HISS gives a Si dangling bond (backed by three Si) with added F near the interface of HfO2 on Si(001) (0.6 Å into the Si from interface 1, the upper (001) face of Si against HfO2) (remark: one site in one model; the site was built around H, so may be tight; a lower structure may be missing; not checked against measurements) a ΔE<sub>pass</sub> (molecular F<sub>2</sub> reference, E<sub>F</sub> at Si midgap, negative if exothermic) of -4.79 eV and an energy of the passivation reaction consuming HF and liberating 1/2 H<sub>2</sub>, for a Fermi level in the middle of the Si gap (negative values exothermic) of -1.75 eV.
r²SCAN+rVV10//rev-vdW-DF2 gives PhEt adsorbed on Mo(321) (PhEt: ethylbenzene) (remark: the same calculation in rev-vdW-DF2 missed its lab check) an energy of adsorption (negative = exothermic) of -3.01 eV and an E<sub>form</sub> using CH<sub>4</sub> gas and H<sub>2</sub> gas as references of 5.57 eV.
r²SCAN+rVV10 gives an O atom (bonded to H and C, and to Mg of the surface; donating an H bond to O) of intact adsorbed MeOH on bare MgO(100) surface (0.71 nm⁻² coverage) an interatomic distance between bonded O and H atoms of 1.00 Å, an interatomic distance between bonded O and C atoms of 1.42 Å, a distance from adsorbate O to the bonded surface Mg atom of 2.18 Å, a H-to-acceptor separation in the H bond donated to oxygen of 1.72 Å and a vertical offset Δz from the highest non-H atom of the pre-adsorption surface of 2.1 Å.
r²SCAN gives an O atom (bonded to 3 Ga; to 3 Ga and 1 Zn without the defect; 3.97 Å from the defect) at interstitial H (charge +1; as a hydroxyl; nearest metals Zn at 2.3 Å, Ga at 2.5 Å, In at 2.7 Å, Zn at 2.8 Å and Ga at 3.0 Å) in amorphous In-Ga-Zn oxide (In:Ga:Zn = 1:2:1) (remark: such values missed their lab check; a learned potential made the glass; includes a lasting rearrangement of the glass) a ¹⁷O quadrupole coupling C_Q (eQV_zz/h) of 6.04 MHz and an asymmetry parameter of the nuclear quadrupole interaction of 0.12.
transition-state theory on rev-vdW-DF2//r²SCAN+rVV10 (no better than guessing on published processes) gives the initial uptake of bis(diethylamino)silane with no inhibitor on bare Mo(110) versus amorphous SiO2 with 4.1 OH per nm² (precursor at 10 Pa) (remark: this method missed its lab check on sticking probabilities; first steps on ideal surfaces, not a film's selectivity; one patch of a glass that a learned potential made; the reference surface relaxed to a lower form; the slab has a lower form; this approach missed its lab check on selectivity; uptake on Mo(110) may be too high) a log10(R_Mo(110)/R_SiO<sub>2</sub>) for uptake at 150 °C of 0.4, a log10(R_Mo(110)/R_SiO<sub>2</sub>) for uptake at 250 °C of 1.7 and a log10(R_Mo(110)/R_SiO<sub>2</sub>) for uptake at 350 °C of 2.7.
scalar-relativistic r²SCAN predicts that a free pair of neutral argon and iron atoms (lowest state found, V(r)/(Z_1Z_2e²/4πε_0r)) (remark: not checked against measurements) has an interatomic screening function at 0.2 Å separation of 0.265, an interatomic screening function at 0.25 Å separation of 0.207, an interatomic screening function at 0.3 Å separation of 0.162, an interatomic screening function at 0.35 Å separation of 0.127, an interatomic screening function at 0.4 Å separation of 0.101 and an interatomic screening function at 0.45 Å separation of 0.0817.
scalar-relativistic ωB97M-V gives a free pair of neutral beryllium and indium atoms (state: lowest found, energy reference: free atoms) (remark: not checked against measurements) a potential energy of interaction with the atoms 1.5 Å apart of 6.663 eV, a potential energy of interaction with the atoms 1.6 Å apart of 4.669 eV, a potential energy of interaction with the atoms 1.8 Å apart of 2.181 eV, a potential energy of interaction with the atoms 2 Å apart of 0.694 eV, a potential energy of interaction with the atoms 2.2 Å apart of -0.014 eV and a potential energy of interaction with the atoms 2.4 Å apart of -0.301 eV.
optB88-vdW//rev-vdW-DF2 gives the reaction AlH(CH3)2* → AlH(CH3)* + CH3* on Al/Ni-terminated NiAl(110) precovered with 8.5 CO per nm² (simulation cell of 0.94 nm² in the surface plane) (remark: the same calculation in rev-vdW-DF2 missed its lab check on clean surfaces' barriers) an E<sub>TS</sub> − E<sub>IS</sub>, with the adsorbed reactant as initial state of 0.57 eV.
HSE06 gives an O vacancy with two H inside, in amorphous InGaO (cation ratio In:Ga = 1:1) (remark: a learned potential made the glass; not checked against measurements; the RPA puts such levels lower in energy) a σ[ε(+2/0)], site-to-site of 0.21 eV and a site-to-site variation (standard deviation) of the +2/0 level, after any energetically favorable hop at each charge of 0.25 eV.
rev-vdW-DF2//r²SCAN+rVV10 gives the reaction C2H2(g) → C2H2* (addition to dangling bonds; one C atom bonds to each site) at the two atoms of the upper terrace's last dimer (bare Si and bare Si) on clean silicon (001) 2×1 surface with SB steps of the rebonded type (4.73 nm² slab cell) (remark: not checked against measurements; the steps were kept buckled, though a level form with spins is lower in some methods) an energy of reaction, from isolated reactants to product of -2.74 eV.
r²SCAN on r²SCAN+rVV10 geometries gives nitrogen on the oxygen sublattice at the 90-degree head-to-tail (011) domain wall in Pca21-phase HfO<sub>2</sub> (a twin that exchanges b and c, by the operation (a,c,b), charge -1, defect at (0.25, 0.75, 0.75) of the non-polar parent's cell, 3-fold O site, one defect per 74 Å² of wall, wall moving with oxygen staying in its cation tetrahedron) (remark: not checked against measurements; the periodic cell distorts the wall's potential step; the wall slides freely from some places; uncorrected for its images' field, which can attract the wall) an overall energy barrier for the domain wall to pass the defect, easier direction of 0.184 eV and an overall migration barrier of the domain wall past the defect in the harder direction of 0.224 eV.
r²SCAN with a full core hole gives an O atom (neighbours Ga at 1.85 Å (which has 4 O), Ga at 1.90 Å (4 O), In at 2.16 Å (6 O)) in a-InGaZnO<sub>4</sub> (low density, 5.53 g/cc) (melt-quench model no. 2, without defects, 1 eV smearing, energy calibration from the experimental ZnO peak position) (remark: such values missed their lab check; a learned potential made the glass) an O K-edge onset energy (σ = 0.25 Mb) of 532.62 eV, a centre of gravity of the oxygen K-edge X-ray absorption spectrum over 528–548 eV of 538.51 eV, a X-ray absorption peak energy E<sub>p</sub> (O K edge, 1st of 3 peaks) of 534.8 eV, an energy of the 2nd of 3 peaks in the O K-edge XANES of 536.6 eV and a position of the 3rd of 3 oxygen K-edge X-ray absorption peaks of 544.9 eV.